When RbKTe in F-43m is calculated with DFT-r2SCAN, the formation enthalpy is -1.21 eV atom⁻¹.

We ran DFT-r2SCAN on AgAu<sub>2</sub>W in P4/mmm and found that its formation enthalpy is 0.24 eV atom⁻¹.

When HfNb2TaN4 in P3m1 is calculated with DFT-HSE06, the formation enthalpy is -1.34 eV atom⁻¹.

When AlIn<sub>4</sub>P<sub>5</sub> in I-4m2 is calculated with GAM, the formation enthalpy is -0.05 eV atom⁻¹.

We ran PBEsol+D3(BJ) on In<sub>2</sub>Sb<sub>2</sub>TeS<sub>3</sub>Se<sub>2</sub> in Pm (remark: doubtful: it includes the strain energy of another functional's geometry) and found that its formation enthalpy is -0.24 eV atom⁻¹.

We ran r²SCAN+D3(BJ) on Mg5CdHfO8 in Immm (remark: doubtful: it includes the strain energy of another functional's geometry) and found that its formation enthalpy is -2.81 eV atom⁻¹.

When NbLaMg<sub>2</sub>O<sub>6</sub> in I4/m is calculated with DFT-r2SCAN, the formation enthalpy is -2.60 eV atom⁻¹.

When Sr2PtNi3 in R-3m is calculated with DFT-PBEsol, the formation enthalpy is -0.24 eV atom⁻¹.

We ran BEEF-vdW on Ca3AlGa2Si2TaO14 in C2 and found that its formation enthalpy is -2.85 eV atom⁻¹.

When Sn<sub>2</sub>Cs<sub>2</sub>Cl<sub>5</sub>I in Amm2 is calculated with mBEEF, the formation enthalpy is -1.55 eV atom⁻¹.

When Ta<sub>2</sub>ZrTiGe<sub>2</sub> in I4mm is calculated with r²SCAN-L, the formation enthalpy is -0.52 eV atom⁻¹.

When SbPO<sub>5</sub> in P4/nmm is calculated with r²SCAN+D3(BJ)-ATM (remark: doubtful: it includes the strain energy of another functional's geometry), the formation enthalpy is -1.91 eV atom⁻¹.

We ran AM05 on TaHf<sub>2</sub>Si<sub>6</sub> in C222 and found that its formation enthalpy is -0.64 eV atom⁻¹.

We ran DFT-r2SCAN on ScRbSbH in P3m1 and found that its formation enthalpy is -0.62 eV atom⁻¹.

We ran revTPSS on GaCoFeHf in F-43m and found that its formation enthalpy is -0.47 eV atom⁻¹.

When V<sub>2</sub>NbC in Cmcm is calculated with DFT-PBEsol, the formation enthalpy is -0.42 eV atom⁻¹.